According to GGA-PBEsol, tetragonal Ir3Co4Ni in P4mm, no. 99 has an average DOS within approximately ±0.2 eV of the Fermi level of 1.327 states/eV per atom, a spin polarisation near the Fermi level of -16.80 %, a maximum local spin moment of 1.658 μ_B and an orbital moment of the most magnetic element of 0.058 μ_B.

According to LAK, Zr2SbP in P63/mmc has an average DOS within approximately ±0.2 eV of the Fermi level of 0.241 states/eV per atom.

According to OFR2, YAlSi2 in P-3m1 has an average DOS within approximately ±0.2 eV of the Fermi level of 0.277 states/eV per atom.

At the DFT-LDA level, hexagonal CeAuGe in P63mc, no. 186 (-2.4% (11-20) biaxial strain) (remark: doubtful: the average over energy may be far from the value at the Fermi level itself, and can even change the other way) shows an average DOS within approximately ±0.2 eV of the Fermi level of 3.223 states/eV per atom.

According to GGA-PBEsol, trigonal CuInNiSn2 in P3m1, no. 156 (with the lattice vectors of CuAuNiSn2) has an average DOS within approximately ±0.2 eV of the Fermi level of 0.374 states/eV per atom.

At the LDA (VWN) level, beta-MoGe2 (uniaxially strained by +1.6% along [110]) shows an average DOS within approximately ±0.2 eV of the Fermi level of 0.240 states/eV per atom and a Fermi-surface average of v_F of 3.788 10⁵ m/s.

At the r²SCAN level, trigonal Sr6IrO in P-31m, no. 162 shows an average DOS within approximately ±0.2 eV of the Fermi level of 0.623 states/eV per atom, a Voigt–Reuss–Hill shear modulus of 7.20 GPa, a polycrystalline Young's modulus (Hill) of 19.06 GPa, a C11 of 30.06 GPa, a C12 of 9.40 GPa and a C13 of 6.77 GPa.

At the DFT-LDA level, monoclinic HfZrSe3Te in Pm, no. 6 shows an average DOS within approximately ±0.2 eV of the Fermi level of 0.125 states/eV per atom.

At the SG4 level, trigonal La2Al2Pb3Ge in P3m1, no. 156 (uniaxially strained by +1.6% along [11-20]) shows an average DOS within approximately ±0.2 eV of the Fermi level of 0.543 states/eV per atom.

According to mBEEF, tetragonal Au5Zn4Ge in P4/mmm, no. 123 (pressurized to 4 GPa) has an average DOS within approximately ±0.2 eV of the Fermi level of 0.216 states/eV per atom.

At the r2SCAN-L level, orthorhombic Sc6AlGaO2 in Fmmm, no. 69 (uniaxially strained by -1% along [010]) shows an average DOS within approximately ±0.2 eV of the Fermi level of 0.552 states/eV per atom.

According to r²SCAN, Y2ScInAs4 in I-4m2 has an average DOS within approximately ±0.2 eV of the Fermi level of 0.103 states/eV per atom.

At the N12 level, monoclinic Cs4PtO4 in C2/m, no. 12 shows an average DOS within approximately ±0.2 eV of the Fermi level of 1.356 states/eV per atom.

According to GGA-PBEsol, tetragonal Y4Rh2Co2BC in I4/mmm, no. 139 (uniaxially strained by -1% along [001]) has an average DOS within approximately ±0.2 eV of the Fermi level of 0.803 states/eV per atom, a spin polarisation near the Fermi level of -6.02 %, a maximum local spin moment of 0.174 μ_B, a strain energy E_s of 1.723 meV/atom and a uniaxial stress (+ tensile, − compressive) of -2.931 GPa.

According to HSE, hexagonal MoN in P63/mmc, no. 194 (+2.4% [1-100] uniaxial strain, lateral dimensions fixed) has an average DOS within approximately ±0.2 eV of the Fermi level of 0.290 states/eV per atom, a strain energy E_s of 11.78 meV/atom and a uniaxial stress (+ tensile, − compressive) of 15.62 GPa.

According to GGA-PBEsol, rhombohedral Ca2Rh3Pt in R-3m, no. 166 (pressurized to 7.5 GPa) has an average DOS within approximately ±0.2 eV of the Fermi level of 0.756 states/eV per atom.